compound; system; functional; remark; result
gas-phase reaction Ti(nPr)(NMe2)3 → Ti(NMe2)3 + nPr; -; a collision-limit estimate on ωB97M-V//PBE0-D3(BJ); not checked against measurements; "log10 of the upper-bound first-order rate constant (s⁻¹) in the high-pressure limit at 200 °C -7.1; log10 of the upper-bound first-order rate constant (s⁻¹) in the high-pressure limit at 300 °C -2.4; log10 of the upper-bound first-order rate constant (s⁻¹) in the high-pressure limit at 400 °C 0.9"
Si(001)-(2×1):H surface, apart from the reacting sites; "reaction SiH2Cl* → SiH* + HCl(g) (elimination from an adsorbed fragment; the group's Cl leaves with one of its own H atoms) at the two atoms of one dimer (Ge-SiH2Cl and Ge-H), cell cross-section 2.36 nm² parallel to the surface"; transition-state theory on rev-vdW-DF2//r2SCAN+rVV10; not checked against measurements; "log10 of the rate constant in s⁻¹ from the start of the path at 400 °C -5.8; log10 of the rate constant in s⁻¹ from the start of the path at 600 °C -1.3; log10 of the rate constant in s⁻¹ from the start of the path at 800 °C 1.6; log10 of the rate constant in s⁻¹ from the start of the path at 1000 °C 3.5"
amorphous InGaZnO4; "O atom (bonded to 1 In, 2 Ga and 1 Zn; 3.86 Å from the defect) at an O vacancy holding one H (charge +1; as H on metal; the missing O was bonded to 2 Ga and 2 Zn; nearest metals Zn at 1.7 Å, Ga at 1.7 Å, Ga at 2.3 Å, Zn at 2.6 Å and Zn at 3.6 Å)"; HSE06 on r2SCAN geometries; "such values missed their lab check; a learned potential made the glass"; ¹⁷O quadrupole coupling constant (C_Q) 3.78 MHz
4H-SiC; C-site Li, Wyckoff 2a site, 4-fold coordinated by Si, mean neighbour distance 1.89 Å; r2SCAN with HSE06 band edges; such peaks were too low in GaN; peak emission energy E_em for hole capture at charge +1 (if radiative) 1.04 eV
isolated neutral Li–Ti atom pair; lowest electronic state found, relative to the separated-atom limit; scalar-relativistic Hartree-Fock; not checked against measurements; "interaction energy at a separation of 0.07 Å 8454.9 eV; interaction energy at a separation of 0.1 Å 5015.4 eV; interaction energy at a separation of 0.125 Å 3543.0 eV; interaction energy at a separation of 0.15 Å 2636.9 eV; interaction energy at a separation of 0.2 Å 1601.6 eV; interaction energy at a separation of 0.25 Å 1035.5 eV"
NbF₅(C₂H₄)⁻(g) → NbF₅⁻(g) + C₂H₄(g); -; ωB97M-V//ωB97X-D3(BJ); not checked against measurements; fragmentation energy at 0 K 0.48 eV
CH on Rh(111) with 6.0 preadsorbed I atoms per nm²; 1.01 nm² of surface per periodic cell; optB88-vdW//rev-vdW-DF2; the same calculation in rev-vdW-DF2 missed its lab check on clean surfaces; "formation energy referenced to gas-phase CH₄ and H₂ 1.15 eV; adsorption energy penalty vs. the clean surface (positive = weaker binding) 0.50 eV"
2×1 reconstruction of the clean Si(001) surface; "reaction BH3(g) → BH2* + H* (dissociative adsorption; BH2 goes to the Si atom and H to the P atom) at the two atoms of one dimer (bare Si and bare P), cell cross-section 2.36 nm² parallel to the surface"; RPBE//r2SCAN+rVV10; "r2SCAN+rVV10 missed its lab check on barriers; a lower path may exist"; "E_a from the adsorbed state 0.97 eV; transition state energy with respect to the isolated reactants -0.27 eV; energy barrier of the reverse step 0.48 eV"